Computed values

Q: What does HSE06 hybrid DFT give for a Co-for-Sn substitution in rutile SnO<sub>2</sub> in P4<sub>2</sub>/mnm, tetragonal (charge 0, spin 1/2, about D2h symmetry, nucleus: Co with 6 O at 1.91 to 1.93 Å, part of the defect and with the most spin) (remark: transition-metal guests' couplings missed their lab check; the orbital term is left out, and may be large)?
A: The ⁵⁹Co principal A value of smallest magnitude is -0.20 MHz, the ⁵⁹Co principal A value (middle by magnitude) is 43.8 MHz, the principal value of A(⁵⁹Co) with the largest absolute value is -388 MHz and the core spin-polarization correction to the ⁵⁹Co isotropic hyperfine parameter a<sub>iso</sub> is -307 MHz.

Q: What does HSE06 hybrid DFT give for Co on Si's site in Si2N2O in Cmc21 (charge -1, spin 2, about C1 symmetry, nucleus: Co with 1 O at 1.79 Å and 3 N at 1.88 Å, part of the defect and with the most spin) (remark: transition-metal guests' couplings missed their lab check; the orbital term is left out, and may be large)?
A: The ⁵⁹Co principal A value of smallest magnitude is -59.1 MHz, the ⁵⁹Co principal A value (middle by magnitude) is -143 MHz, the principal value of A(⁵⁹Co) with the largest absolute value is -210 MHz and the core spin-polarization correction to the ⁵⁹Co isotropic hyperfine parameter a<sub>iso</sub> is -191 MHz.